{"compound": "diamond cubic Si", "space_group": "Fd-3m", "system": "Al on Si's site next to Pt on Si's site, charge 0, spin 1/2, about C1 symmetry, nucleus: Si with 4 Si at 2.35 to 2.36 Å, 3.77 Å from the atom with the most spin", "method": "HSE06", "remark": "the isotropic part lacks core polarization", "²⁹Si isotropic hf coupling (Axx + Ayy + Azz)/3 [MHz]": -19.5, "anisotropic ²⁹Si hyperfine constant b (A∥ = a + 2b) [MHz]": -4.24}